Simulation summary

BiCl₃ (P6₃/mmc) by r2SCAN+D4 → magnetic moment 0.00 μB per atom
As₂Cs₅Ni (P3̄m1) by DFT (r2SCAN) → magnetic moment 0.00 μB per atom
AgSe₂Ta₄ (I4/mmm) by DFT (r2SCAN) → magnetic moment 0.00 μB per atom
Ta2MoC3 (P63/mmc) by DFT (r2SCAN) → magnetic moment 0.00 μB per atom
AlCdLiMg₂S₅ (Cc) by r2SCAN+rVV10 → magnetic moment 0.00 μB per atom
CuNb₂O₆ (I222) by r2SCAN+U → magnetic moment 0.00 μB per atom
BiAsO4 (P21/m) by DFT-PBEsol → magnetic moment 0.00 μB per atom
In₄Sr₅ (C2/m) by DFT (r2SCAN) → magnetic moment 0.00 μB per atom
CrCuF₆K₂ (Fm3̄m) by r2SCAN+U → magnetic moment 0.00 μB per atom
Ag₄Au₇Pd (P2/m) by DFT (r2SCAN) → magnetic moment 0.00 μB per atom
Fe3As (Pm-3n) by DFT (r2SCAN) → magnetic moment 2.00 μB per atom
BaHf₆S₂₄Sb₄Ta₂ (P3̄1m) by DFT (r2SCAN) → magnetic moment 0.00 μB per atom
GaTa3Se6 (P6322) by DFT (r2SCAN) → magnetic moment 0.00 μB per atom
AlMn₂N₃ (P3m1) by r2SCAN+rVV10 → magnetic moment 0.00 μB per atom
Pb₃₁PtSe₃₂ (P4/mmm) by HSEsol → magnetic moment 0.00 μB per atom
NbCF (P4/mmm) by DFT (r2SCAN) → magnetic moment 0.00 μB per atom